{"compound": "the second intermediate in the aqueous cleavage of the Si-C bond of Si(OH)3-CH2SiH3 (a cluster model of SiC or SiCO) by HF", "system": "3 further explicit waters, etchant at 1 mol/L, dissociative path; at this point: with the bond broken and nothing in its place", "method": "B3LYP-D4/C-PCM", "Si–C distance to the leaving group [Å]": 3.749}
{"compound": "the first transition state in the aqueous cleavage of the Si-C bond of Si(OH)F2-CH3 (a cluster model of a low-k organosilicate) by water", "system": "3 further explicit waters, in pure water, associative path; at this point: Si-O forms", "method": "B3LYP-D4/C-PCM", "Si–C distance to the leaving group [Å]": 1.833, "imaginary frequency magnitude [cm⁻¹]": 61, "d(Si–O) of the forming bond [Å]": 2.663, "angle of the bond being formed to the leaving-group bond [deg]": 78}
{"compound": "transition state of the gas-phase silylation Al(CH3CH(CH3)O)(CH3)2 + Si2H6 → Al(CH3CH(CH3)O)(SiH3)(CH3) + SiH3CH3", "system": "on the singlet potential energy surface", "method": "ωB97X-D3(BJ)", "bond-forming Si···C distance [Å]": 2.18, "forming-bond Si-C Mayer BO": 0.57}
{"compound": "the first transition state in the aqueous oxidation of the Si-C bond of SiF3-CH3 (a cluster model of a low-k organosilicate) by H2SO5", "system": "3 further explicit waters, etchant at 1 mol/L, its parts already together, multistep oxidation; at this point: Si-O forms and H transfer", "method": "B3LYP-D4/C-PCM", "Si–C distance to the leaving group [Å]": 1.856, "imaginary frequency magnitude [cm⁻¹]": 239, "d(Si–O) of the forming bond [Å]": 1.940, "angle of the bond being formed to the leaving-group bond [deg]": 87}
{"compound": "the second transition state in the aqueous cleavage of the Si-C bond of Si(OSiH3)(OH)2-CH3 (a cluster model of a low-k organosilicate) by OH⁻", "system": "3 further explicit waters, etchant at 1 mol/L, associative path; at this point: Si-C breaks and H transfer", "method": "B3LYP-D4/C-PCM", "Si–C distance to the leaving group [Å]": 2.778, "imaginary frequency magnitude [cm⁻¹]": 271}
{"compound": "gas-phase silylation Si(CH3)3(N(CH3)2) + SiH4 → CH3N(CH3)Si(CH3)2SiH3 + CH4", "method": "ωB97X-D3(BJ)", "reacting Si-C bond length in reactant 1 [Å]": 1.87, "MBO of the reacting Si–C bond in reactant 1": 1.13, "q_Hirshfeld(Si) in the first reactant [e]": 0.41, "bond distance d(H–Si) (reactant 2, reacting bond) [Å]": 1.48, "Mayer bond order (MBO) of the reactive H–Si bond in the second reactant": 0.96}
{"compound": "gaseous SiMe3(OH)", "method": "PBE0-D3(BJ)", "Si-C internuclear separation (center-ligand) [Å]": 1.870, "Si-O internuclear separation (center-ligand) [Å]": 1.661, "IAO charge on the central Si [e]": 1.41, "atoms-in-molecules (AIM) charge of the central Si atom [e]": 2.97}
{"compound": "transition state of the gas-phase ligand exchange Ru(CH3)Cp(CO)2 + Si2H6 → RuHCp(CO)2 + CH3SiH2SiH3", "system": "on the singlet potential energy surface", "method": "ωB97X-D3(BJ)", "bond-forming Si···C distance [Å]": 2.17, "forming-bond Si-C Mayer BO": 0.57}
{"compound": "reactant complex of the gas-phase reaction HfCpCl3 + SiF(OSiH3)3 → HfCl3F + Si(OSiH3)3(cyclo[CHCHCHCHCH])", "system": "singlet; second reactant: a molecular model of a fluoride; surface modeled: silica", "method": "ωB97X-D3(BJ)", "r_Si–C (bond formed during the reaction) [Å]": 4.03, "Si–C Mayer BO (bond made in the reaction)": 0.00}
{"compound": "the transition state of the gas-phase reaction Ru(EtCp)(dmpd) + SiH(NH2)3 → RuH(dmpd) + Si(NH2)3(cyclo[C(CH2CH3)CHCHCHCH])", "system": "singlet path; second reactant: a molecular model of a hydride on nitride; surface modeled: silicon nitride; dmpd: 2,4-dimethylpentadienyl", "method": "ωB97X-D3(BJ)", "remark": "another of the model's groups binds in the highest saddle, which may lie too low", "bond-forming Si···C distance [Å]": 2.34, "forming-bond Si-C Mayer BO": 0.51}
{"compound": "intermediate in the aqueous cleavage of the Si-C bond of Si(OH)3-CH3 (a cluster model of a low-k organosilicate) by water (helped by ethylenediamine)", "system": "3 further explicit waters, etchant at 1 mol/L, associative path; at this point: adduct", "method": "B3LYP-D4/C-PCM", "Si–C distance to the leaving group [Å]": 1.891}
{"compound": "gaseous Si(vinyl)Cl2⁺", "system": "singlet, cation of: dichloro(vinyl)silicon", "method": "ωB97X-D3(BJ)", "Si–C interatomic distance (central atom to ligand) [Å]": 1.787, "Si–Cl interatomic distance (central atom to ligand) [Å]": 1.959, "C-Si-Cl bond angle [deg]": 121, "∠Cl–Si–Cl [deg]": 117}